First-principles data

Formula, Symmetry, Theory, Calculated bandgap energy [eV]
rhombohedral Mg2SeS, R-3m, DD-r2SCANH with spin-orbit coupling, 3.55